[r²SCAN+rVV10] OH-terminated amorphous SiO2 (4.1 OH nm⁻²), etch step (*O)SiF3 + H2(g) → *OH + SiHF3(g) (H2 breaking the last Si-O back bond; once the site has reacted with 2 HF), surface Si with pre-reaction bonds to F of 1.56, 1.57 and 1.57 Å and to O of 1.60 Å, of which the 1.60 Å one breaks, lateral cell area 1.45 nm² (remark: one patch of a glass that a learned potential made; one site of one small amorphous model; the surface is metastable, as it has a lower form): highest occupied level of the slab (after the step, with any gaseous product gone, relative to vacuum) = -8.11 eV, lowest unoccupied level of the slab (after the step, with any gaseous product gone, relative to vacuum) = -1.72 eV, change in the cell's outward dipole (after the step, with any gaseous product gone, from the surface before the step) = 0.02 e Å
[RPBE//r²SCAN+rVV10] clean Co(0001), reaction C2H3O2* → C2H3O* + O* at a full inhibitor layer of acetic acid (bound by AcOH → C2H3O2* + ½ H2; 6.8 per nm²), 1.47 nm² periodic slab model (remark: r2SCAN+rVV10 missed its lab check on layers' densities and losses; other bonds change too; the products may lie far above their lowest places): reaction energy (to the adsorbed products) = 1.52 eV
[HSE06 ΔSCF on r²SCAN+rVV10 geometries] hydroxylated monoclinic HfO2(-111) surface (2.3 terminal OH/nm², 2.3 bridging OH/nm²), C atom (bonded to 2 C and Si) of intact adsorbed SiPh(OMe)3, adsorption density 0.76 nm⁻² (remark: not checked against measurements): core-level C 1s binding-energy shift (relative to C bonded to 2 C and Si in gaseous SiPh(OMe)3) = -0.87 eV
[r²SCAN] amorphous In-Ga-Zn oxide (In:Ga:Zn = 2:3:1), Ga atom (bonded to 4 O; 2.54 Å from the defect) at interstitial H (charge -1; as a hydroxyl; nearest metals Ga at 2.5 Å, Ga at 2.6 Å, Ga at 2.6 Å, In at 2.9 Å and In at 2.9 Å) (remark: not checked against measurements; a learned potential made the glass; it may ionize in a larger cell; metals trap two of the electrons, and in HSE06 such forms are almost never as stable as charge +1; without the cell's charged background, about 0.2 eV higher per unit of positive charge; with the core hole its sign may differ): initial-state Ga 1s binding-energy shift (relative to its element's mean in the defect-free film) = 0.48 eV, initial-state Ga 1s binding-energy shift (relative to the same atom without the defect) = -0.01 eV
[transition-state theory on r²SCAN+rVV10] bare Cu(111), reaction RuO4 → RuO3* + O* at a full inhibitor layer of pyrrole (bound by pyrrole → C4H4N* + ½ H2; 4.0 per nm²), 1.48 nm² cell, gas at 10 Pa (remark: not checked against measurements; the inhibitors move aside, over an unknown barrier; with estimated vibrations): Arrhenius activation energy of the reaction from the adsorbed state (250 °C) = 1.12 eV, log10 of the prefactor of the reaction from the adsorbed state in s⁻¹ (250 °C) = 13.2, log10 of the rate constant of the reaction from the adsorbed state in s⁻¹ (250 °C) = 2.4, log10 of the reverse rate constant in s⁻¹ (250 °C) = 7.6, log10 of the forward rate per site in s⁻¹, ignoring the reverse reaction (250 °C) = 2.4
[RPBE ΔSCF on r²SCAN+rVV10 geometries] bare Rh(111), N atom (in C6H18N3Si; bonded to 2 C and Si) of reacted SiH(NMe2)3 (split into C6H18N3Si (on Rh) and H (on Rh)), coverage 1.01 per nm² (remark: its lab check passed, but had no case like this; other products may be lower; the hole is probably overscreened in this small cell): core-level N 1s binding energy (from the Fermi level, calibrated to one measured line) = 398.37 eV
[B2GP-PLYP-D3(BJ)//ωB97X-D3(BJ)] gaseous ReF3, name: rhenium trifluoride (remark: the singlet is spin-contaminated, so the true gap is probably about twice this): electronic energy of the singlet relative to the triplet = 0.43 eV
[GGA-PBEsol] Ti-site-substituted SrTiO3 in the perovskite structure (1 Zr per 4 f.u.), pseudomorphic (001) layer, equibiaxial strain +1%, crystal symmetry P1, pseudocubic axis convention a ≤ b (remark: not checked against measurements; for one orientation of the dopants; omits the quantum motion that keeps real SrTiO3 non-polar; includes local shifts around the defects): mean polar displacement of Ti along a = 0.096 Å, mean polar displacement of Ti along b = 0.095 Å, mean polar displacement of Ti along c = 0.076 Å
[PBEsol (partly with r²SCAN force constants) + T-matrix and Boltzmann transport] 4H-SiC (space group P63mc, hexagonal), Li substitutional on C (Li_C), 4H, C k site, -1 charge state, off-center Li, resembling a vacancy–interstitial pair, free-carrier scattering neglected, defect concentration 1×10²⁰ cm⁻³ (remark: the same calculation in r2SCAN missed its lab check on dopants that give free carriers; the defect's scattering is probably a little low; from a small supercell, whose images affect the defect strongly): mean phonon-defect scattering rate (2 THz) = 0.53 ns⁻¹, mean phonon-defect scattering rate (3 THz) = 2.9 ns⁻¹, mean phonon-defect scattering rate (4 THz) = 11 ns⁻¹, mean phonon-defect scattering rate (6 THz) = 160 ns⁻¹, mean phonon-defect scattering rate (8 THz) = 190 ns⁻¹, mean phonon-defect scattering rate (12 THz) = 190 ns⁻¹
[ωB97M(2) with measured sublimation enthalpies] the reaction 4 Zn(C2H5)2(g) + MoBr4(g) → Mo(s) + 4 Zn(C2H5)Br(g) + 4 C2H4(g) + 2 H2(g) (remark: the same calculation in ωB97M-V missed its lab check): reaction enthalpy at 298 K = -1.44 eV
[DD-r²SCAN] wurtzite GaN, Ga antisite on the N site (Ga_N), spin state with total moment 1 μB for defect charge -1 and 0 μB for defect charge -2: transition level above valence band (-1/-2) = 3.41 eV, transition level below conduction band (-1/-2) = 0.28 eV
[GGA-PBEsol] layered hexagonal phase of Al0.83Sc0.17N with a lutetium cation fraction of 2.08%, constrained to stay flat, 0 GPa, Al39Sc8LuN48 quasirandom supercell, single configuration (remark: not checked against measurements): energy relative to the wurtzite phase = 104.3 meV per formula unit
[LAK with a full core hole on r²SCAN geometries] InGaZnO4 in the amorphous phase, O atom (of a hydroxyl; neighbours Ga at 1.98 Å (which has 5 O), In at 2.21 Å (5 O), In at 2.54 Å (6 O); H at 0.975 Å; 0.98 Å from the defect) at interstitial H (charge +1; as a hydroxyl; nearest metals Ga at 2.5 Å, In at 2.7 Å, In at 2.8 Å, Ga at 3.1 Å and In at 3.1 Å) (remark: such values missed their lab check; a learned potential made the glass): shift of the onset of the O K-edge absorption (relative to the same atom without the defect) = 2.07 eV, shift of the centroid of the O K-edge absorption (relative to the same atom without the defect) = 0.78 eV
[BEEF-vdW on rev-vdW-DF2 geometries] bare Au(111), ordered monolayer of the thiol C10H5F17S (R-SH → RS* + ½ H2, R = 1H,1H,2H,2H-perfluorodecyl), 2.29 molecules per nm², 1 per cell (remark: not checked against measurements; without the herringbone reconstruction): work function of the uncoated surface = 5.38 eV
[r²SCAN+rVV10] one Ni adatom on unsupported graphene with one missing C atom, under 4% biaxial tension (remark: this method missed its lab check): binding energy (at its deepest site, against the free atom, positive if bound) = 7.21 eV, energy relative to the free atom (at the transition state for passing through) = -6.11 eV, energy relative to bulk Ni (at its deepest site) = -2.36 eV, energy relative to bulk Ni (at the transition state for passing through) = -1.26 eV, energy relative to an adatom on the pristine sheet (at its deepest site) = -5.55 eV, energy relative to an adatom on the pristine sheet (at the transition state for passing through) = -4.45 eV
[harmonic transition-state theory on RPBE//rev-vdW-DF2] decomposition of surface-bound SiH3F to surface-bound SiH2F and hydrogen adatom on Ru(0001) (remark: it probably has a faster way to split; no saddle, as the path falls straight to the products; a reactant or product has no intact minimum; further bonds break past the saddle): log10 of the backward rate constant in s⁻¹ (300 °C, per site at unit coverages) = 12.6
[optB88-vdW//rev-vdW-DF2] reaction CuCl* → Cu* + Cl* on Al-terminated θ-CuAl2(001) precovered with 2.7 Al per nm², periodic surface cell of 1.46 square nanometres (remark: this method puts whole depositions too far uphill; the surface itself rearranges; an adsorbed state may be short-lived): reaction energy (each species adsorbed separately) = -0.34 eV
[rev-vdW-DF2//r²SCAN+rVV10] a-Si2N2O with NH2, OH and NH surface densities of 1.7, 3.4 and 3.4 nm⁻², Si2H6 adsorbed, 1.18 nm² periodic slab model (remark: not checked against measurements; one patch of a glass that a learned potential made; the slab has a lower form): molecular adsorption energy (negative if bound) = -0.42 eV
[HSE06 on r²SCAN geometries] P63mc 4H-SiC with 2.78% As occupancy of the C sublattice (1.3×10²¹ cm⁻³), r2SCAN cell dimensions of the dopant-free crystal, periodic neutral dopants, h site 4-fold coordinated by Si, local point group 3m, spin-orbit effects excluded (remark: this method missed its lab check; another form is close in energy, and other methods may prefer it): calculated change in the band gap (undoped host with as many electrons in jellium) = -0.046 eV, optical effective mass (undoped host with as many electrons in jellium) = 0.427 m_e, unscreened plasma energy (undoped host with as many electrons in jellium) = 2.08 eV
[PBEsol + Landauer transport] hcp Ru(0001) / about 10 Å of melt-quenched Ti3SiN4 / hcp Ru(0001) junction, minimum-energy sample out of 3 small ones, bottom layer first, close-packed directions ∥ (remark: the same calculation in r2SCAN missed its lab check on sharp joins of pure metals; a learned potential made the glass): specific resistance = 6.14 fΩ m², mean electron reflection probability = 91.2 %, Landauer conductance per area = 0.1485 ×10¹⁵ S/m²
[LAK ΔSCF on r²SCAN geometries] amorphous Ga2O3, O atom (of a hydroxyl; neighbours Ga at 1.92 Å (which has 4 O), Ga at 1.93 Å (5 O); H at 0.968 Å; 0.97 Å from the defect) at interstitial H (charge +1; as a hydroxyl; nearest metals Ga at 2.5 Å, Ga at 2.6 Å, Ga at 2.9 Å, Ga at 3.0 Å and Ga at 3.3 Å) (remark: a learned potential made the glass; without the cell's charged background, about 0.2 eV higher per unit of positive charge): core-level O 1s binding-energy shift (relative to its element's mean in the defect-free film) = 2.05 eV
[vdW-DF2] HCHO adsorbed on the clean W(110) surface, adsorbed as the whole molecule, 0.88 per square nanometre (remark: the same calculation in r2SCAN+rVV10 missed its lab check): adsorption energy (negative if bound) = -1.70 eV
[r²SCAN+rVV10] charge-compensated La/Al co-doped polar orthorhombic ZrO2 (Pca2_1) with La on 3.12% and Al on 3.12% of cation sites and vacancies on 1.56% of O sites, unstressed, one Zr30LaAlO63 SQS, +P to −P along the lowest unconstrained path located, 32 f.u. switched: volume per cation site (at the transition state) = 34.22 Å³, calculated band gap (at the transition state) = 4.05 eV
[HSE06 on r²SCAN geometries] amorphous phase of In-Ga-Zn-O with 1:1:4 cation stoichiometry, O atom (bonded to 1 In, 1 Ga and 2 Zn; 2.62 Å from the defect) at interstitial H (charge -1; as H on metal; nearest metals Zn at 1.6 Å, Zn at 1.7 Å, Zn at 2.9 Å, Ga at 3.2 Å and In at 3.5 Å) (remark: such values missed their lab check; a learned potential made the glass; usually not the lowest form at this charge; includes a lasting rearrangement of the glass; the sign means little, as η is near 1): quadrupole coupling C_Q of ¹⁷O = -2.67 MHz
[LAK + Boltzmann transport with a constant mean free path] MgAu2Ga (space group P63/mmc), r2SCAN structure (remark: the same calculation in r2SCAN missed its lab check; so anisotropic that a polycrystal's value can lie far from the mean): apparent carrier density from the size of the mean Hall coefficient at 295 K = 1.92 ×10²² cm⁻³, Hall mobility at 295 K per nm of mean free path = 2.30 cm²/(V s)
[optB88-vdW//rev-vdW-DF2] MoI* dissociation into Mo* and I* on the Si-terminated (10-11) surface of hexagonal MoSi2 (remark: the same calculation in rev-vdW-DF2 missed its lab check; the surface itself rearranges; the saddle is mainly another motion than the bond's breaking): activation barrier from the adsorbed reactant = 1.06 eV
[HSE] near-interfacial V_O in an amorphous Al2O3/InGa3Zn2O8 bilayer, both layers amorphous, d = 3.9 Å from interface 2 into a-InGa3Zn2O8, first shell 2 Ga / 1 Zn, EF = EV (a-InGa3Zn2O8), μ ref. O2 molecule (remark: one site in one model; a lower structure may be missing; not checked against measurements): formation energy (charge +2) = -1.53 eV
[r²SCAN] single O2 molecule in an interstitial position in amorphous 1:1 In-Zn oxide, at a site beside a void where it rests at charge 0 as a triplet O2 molecule, with O bonded to In at 2.39 Å, and O bonded to In at 2.64 Å, Fermi level at the conduction band minimum, against O2 gas (remark: a learned potential made the glass; not checked against measurements, and a related check on crystals missed; without dispersion; one site in one model): formation energy (charge 0) = 1.06 eV, formation energy (charge -1) = 0.63 eV, formation energy (charge -2) = 0.49 eV
[r²SCAN+rVV10//rev-vdW-DF2] TaSi2(10-11) slab (space group P6422, hexagonal), outer planes as cut: TaSi/Ta/TaSi/Si at depths of 0.0/0.6/1.2/1.7 Å (remark: not checked against measurements): work function = 4.21 eV; vs measured: TaSi2 (P6222): work function 4.71 eV (298 K)
[r²SCAN-D4//ωB97M-V] gas-phase reaction NbH5 + H2O → NbH4(OH) + H2 (remark: not checked against measurements; the reactants first form a complex; the barrier from the reactants' complex may be much higher): activation enthalpy at 298 K (one step, from separated reactants) = -82.4 kJ/mol
[r²SCAN + spin-orbit coupling] HfRuP (space group P-62m) (remark: not checked against measurements; the lattice has imaginary phonons at 295 K in one or more functionals): Fermi surface area summed over both spins = 18.5 Å⁻², mean Fermi velocity = 2.99 ×10⁵ m/s, density of states at the Fermi level = 0.719 states/(eV atom)
[r²SCAN] amorphous phase of In-Ga-Zn-O with 5:1:3 cation stoichiometry, In atom (bonded to 5 O and 1 H; to 6 O without the defect; 2.16 Å from the defect) at an O vacancy holding two H (charge +2; as one H on metal and a hydroxyl; the missing O was bonded to 3 In and 1 Zn; nearest metals In at 2.0 Å, In at 2.5 Å, In at 2.6 Å, Zn at 2.6 Å and In at 3.6 Å) (remark: not checked against measurements; a learned potential made the glass; without the cell's charged background, about 0.2 eV higher per unit of positive charge; with the core hole its sign may differ): initial-state In 1s binding-energy shift (relative to its element's mean in the defect-free film) = 0.38 eV, initial-state In 1s binding-energy shift (relative to the same atom without the defect) = 0.12 eV